1. wurtzite AlN (space group P63mc), Hf on Al's site next to interstitial H, charge -1, C1 symmetry: PBEsol at r2SCAN's lattice mean distance from H to 2 Al neighbours (for the defect's H) 1.811 Å
2. zinc-blende aluminium arsenide, H–C complex (H_i–C_As), charge state -2, C_2v symmetry: r²SCAN mean distance from H to 2 Al neighbours (for the defect's H, 64-site cell, one k-point) 1.784 Å, mean distance from C to 4 Al neighbours (for the defect's C, 64-site cell, one k-point) 2.004 Å, net spin moment 0 μB